Computed values

GGA-PBE run on wolfram, (111) facet, slab thickness = 5.5 Å finished: work function = 4.19 eV; vs expt.: work function = 4.39 eV (bcc, single crystal, (111) face)
GGA-PBE run on MgCdZnO3 in Cm finished: lattice constant a = 12.27 Å, lattice constant b = 3.392 Å, lattice constant c = 8.154 Å
PBE+D3(BJ) run on indium metal in Fm-3m (remark: doubtful) finished: density of states within about 0.4 eV of the Fermi level = 0.490 states/eV per atom
GGA-PBE run on CdMn3Te4 in P-3m1, (10-10) facet, slab thickness = 7.3 Å (remark: not the ground state) finished: mean distance to the nearest neighbour = 2.790 Å, distance between the film's outermost nuclei = 6.344 Å, shortest distance between two atoms = 2.703 Å
LDA run on tin(IV) oxide in P63mc, isolated sheet, layer number N = 1 finished: hole mass (harmonic mean over directions) = 3.418 m_e
r²SCAN run on B27 titanium monosilicide, (001) facet, slab thickness = 12.4 Å finished: surface energy = 2.59 J/m²
r2SCAN+rVV10 run on MnOF in Pnma, isolated sheet, layer number N = 1 finished: calculated band gap = 0.00 eV
GGA-PBE run on Ga5N2P2As in R3m, substitutional Mg on the Ga site (Mg_Ga) (site 4 of 5), 6.67% Mg doping finished: density of states within about 0.4 eV of the Fermi level = 0.105 states/eV per atom